{"compound": "Au3 Y1(001) slab", "space_group": "No. 59", "system": "slab thickness = 10.2 Å", "method": "MVS", "DOS within ~0.2 eV of EF [states/eV per atom]": 0.458}
{"compound": "Al2 Ti1 V1(110) slab", "space_group": "No. 123", "system": "slab thickness = 9.6 Å", "method": "LDA", "DOS within ~0.2 eV of EF [states/eV per atom]": 0.829}
{"compound": "O3 Ti2", "system": "film, in (11-20) orientation,, thickness ≈ 8 Å, Se substituted for the outermost O", "method": "LDA", "DOS within ~0.2 eV of EF [states/eV per atom]": 0.543}
{"compound": "Ag2 Ir1 Zn8(001) slab", "space_group": "No. 71", "system": "slab thickness = 11.3 Å", "method": "HISS", "remark": "doubtful", "DOS within ~0.2 eV of EF [states/eV per atom]": 0.261}
{"compound": "P2 Ti1 W1(10-10) slab", "space_group": "No. 164", "system": "slab thickness = 11.0 Å", "method": "r2SCAN", "DOS within ~0.2 eV of EF [states/eV per atom]": 0.728}
{"compound": "In5 Ni1 Pd4(110) slab", "space_group": "No. 123", "system": "slab thickness = 4.5 Å", "method": "HSE06", "DOS within ~0.2 eV of EF [states/eV per atom]": 0.417}
{"compound": "Ge1 Nb1 Pt1(001) slab", "space_group": "No. 62", "system": "slab thickness = 11.2 Å", "method": "optB88-vdW", "DOS within ~0.2 eV of EF [states/eV per atom]": 0.653}
{"compound": "Mo1 Si1 Zr1(010) slab", "space_group": "No. 62", "system": "slab thickness = 5.2 Å", "method": "r2SCAN", "DOS within ~0.2 eV of EF [states/eV per atom]": 0.890}